Simulation summary

Crystal	Symmetry	Functional	Effective mass of electrons [m0]
CdMgSe2	No. 156	r²SCAN+rVV10	0.14
PaSc2Tl2Se6	No. 12	r²SCAN+rVV10	3.30
CsHB2P2O9	No. 14	r2SCAN	0.53
OsCa2Na3O6	No. 12	r2SCAN	11.00
OsClF3	No. 2	r²SCAN+rVV10	4.20
weberite-type ScMgNa2F7	-	r2SCAN	2.30
Rb2OsBrCl6	P-1	r²SCAN+rVV10	16.00
Bi2CoTiO6	P21/c	r²SCAN+U	1.20
PuAc3K4S8	No. 166	r²SCAN+rVV10	12.00
Cs4Sb2O5	Cm	r²SCAN+rVV10	1.30
Sn2MgNa2S6	No. 12	r2SCAN	0.78
PtAg2Cl2F4	No. 12	r2SCAN	1.10
Mn5Co2Sr9O21	No. 15	r²SCAN+U	46.00
C4H5CdN2O4P	No. 14	r²SCAN+rVV10	5.90
K3PdH5	P4/mbm	r2SCAN	1.10
PuRb3Sb2Te6	No. 12	r²SCAN+rVV10	18.00
VIrI6	No. 162	r²SCAN+U+rVV10	2.50
Tl2YGaBr6	R3	r²SCAN+rVV10	1.40
Cr5TlS8	No. 12	r2SCAN	2.90
Li3NiFe3O8	R-3m	r²SCAN+U	1.30
C14H14ClNO6	No. 2	r²SCAN+rVV10	14.00
Lu4Zr3O12	P-1	r2SCAN	2.00
NiS2	No. 58	r2SCAN	2.10
Ti2ScO5	No. 9	r²SCAN+U	6.10
Fe3Am(BO3)4	C2	r²SCAN+U	24.00
AlGaHgSe4	No. 82	r²SCAN+rVV10	0.17
ZrAgCsSeS2	No. 11	r²SCAN+rVV10	0.96
In2CaSe4	No. 63	r²SCAN+rVV10	0.27
FrP3O8	No. 147	r2SCAN	0.49
Mg2SrNaF7	No. 74	r2SCAN	0.55
Mg2SeS	No. 122	r2SCAN	0.25
IrPtI6Br	No. 149	r²SCAN+rVV10	1.70